Task: estimate the r²SCAN result for Mo substituting for Cu at the (112)[1-10] symmetric tilt grain boundary in θ-CuAl2 (substituting on the most open Cu site, one solute atom per 0.83 nm²) (remark: not checked against measurements).
Answer: solute binding energy relative to a substitutional site in bulk CuAl<sub>2</sub>, negative if bound -1.06 eV